crystal	symmetry	system	theory	remark	cleavage energy [J/m^2]
Al1 B3 P4	C2/m	sheet, 2 monolayers	rVV10	-	0.4
BiSc3SeTe5	Cm	sheet, 1 layer	r²SCAN+D3(BJ)+SOC	doubtful: it includes the strain energy of another functional's geometry	0.3
S1 Se1 W1	R3m	sheet, 3 monolayers	DFT (LDA)	-	0.2
boron arsenide	P6_3/mmc	sheet, 2 monolayers	vdW-DF-cx	-	0.4
Ge1 S1 Se1	P3m1	sheet, 1-layer	r²SCAN+D3(BJ)	-	0.3
hafnium trisulfide	P2_1/m	sheet, 2 monolayers	PBE+D3(BJ)	-	0.4
SnSTe	P3m1	sheet, 2 layers	r²SCAN+D3(BJ)	-	0.3
1T-TiSe2	P-3m1	sheet, 3 layers	PBE+D2	-	0.3
Hf1 S4 Sn1	P2/m	sheet, 2 monolayers	PET-MAD-S 1.6+D3(BJ) (machine-learned potential)	-	0.3
InGaSeTe	R3m	sheet, 3 layers	PBE+D3(BJ)	-	0.3
Bi2 O1 S2	P4/nmm	sheet, 1-layer	MACE-MPA-0+D3(BJ) (machine-learned potential)	-	0.8
litharge (lead(II) oxide)	-	sheet, 1-layer	rev-vdW-DF2	-	0.3
Sb2Ge3O9	P63/m	sheet, 1 layer	MACE-MPA-0+D3(BJ) (machine-learned potential)	-	0.7
S2 Se2 Sn1 Ti1	P2/m	sheet, 1-layer	DFT (LDA)	-	0.2
GaSe	P-6m2	sheet, 4 layers	PET-OMat-S+D3(BJ) (machine-learned potential)	-	0.3
BiSbTe3	R3m	sheet, 2 layers	SevenNet-l3i5+D3(BJ) (machine-learned potential)	-	0.4